1. monoclinic YScMn2CSi2(0 1 0) slab [Cm], thickness t = 9.2 Å: hybrid DFT (HSE06) total magnetic moment per atom 0.97 μ_B/atom
2. rhombohedral AuAg4(10-11) slab [R-3m], thickness t = 9.9 Å: hybrid DFT (HSE06) E_vac − EF 4.26 eV
3. trigonal IrNi2Sb6(11-20) slab [P-31m], thickness t = 13.3 Å: hybrid DFT (HSE06) E_vac − EF 4.80 eV
4. orthorhombic ordered In0.875Al0.125As [Pmm2], neutral As-on-In antisite defect (site 3 of 5), 32-atom supercell, referenced to the pure elements: DFT-PBEsol (remark: doubtful: it includes the strain energy of another functional's geometry) formation enthalpy 1.47 eV
5. orthorhombic Ca2CdAsBi [Cmc21]: DFT-PBEsol ΘD (elastic) 218.7 K
6. trirutile MgBi2O6(0 0 1) slab, thickness t = 4.9 Å: PBEsol+D3(BJ) ionization potential (IP) 6.42 eV
7. hexagonal HfZr5N6 [P-6m2], Sc substitutional on Zr (site 1 of 3), substitution level 1/20: DFT (r2SCAN) lattice parameter along the a axis 3.176 Å, cell parameter along the c axis 16.43 Å, average bond length at the dopant site (6 nearest neighbors) 2.293 Å, change in average atomic volume -0.223 %
8. hexagonal WAl5 [P6322], Sn substitutional on Al (site 1 of 3), substitution level 1/30: hybrid DFT (HSE06) D(E) averaged from about 0.4 eV below to about 0.4 eV above EF 0.177 states/eV per atom
9. monoclinic VNb2TaO8 [P2/m], Sc substitutional on Nb, substitution level 1/4: TM D(E) averaged from about 0.4 eV below to about 0.4 eV above EF 0.307 states/eV per atom, spin polarization around the Fermi energy 48.57 %, net spin magnetisation per cell 5.937 μ_B, maximum spin magnetic moment on a single atom 2.021 μ_B
10. NbPd12Sn3 [P4/mmm], Sb substituting for Sn (site 2 of 2), 1 in 6: DFT (r2SCAN) D(E) averaged from about 0.4 eV below to about 0.4 eV above EF 0.394 states/eV per atom
11. tetragonal Mg4LaGa3 [P4/mmm], neutral Ga-on-Mg antisite defect, 32-atom simulation cell: OFR2 D(E) averaged from about 0.4 eV below to about 0.4 eV above EF 0.330 states/eV per atom
12. CaI2 [R-3m], sheet, 2 layers: r²SCAN+D3(BJ) calculated minimum direct band gap 4.763 eV